Simulation summary

Formula & Case & Functional & Remark & Result \\
\hline
gaseous Co2(CO)8 & name: dicobalt octacarbonyl & PBE0-D3(BJ)//ωB97X-D3(BJ) & not checked against measurements; the double hybrid and the other functionals disagree & adiabatic electron affinity 2.19 eV \\
gaseous TiCl4(PH3) & name: tetrachloro(phosphine)titanium & PBE0-D3(BJ)//ωB97X-D3(BJ) & not checked against measurements & adiabatic electron affinity (the anion is in loosely held pieces) 2.75 eV; anion vertical detachment energy (the anion is in loosely held pieces) 3.35 eV \\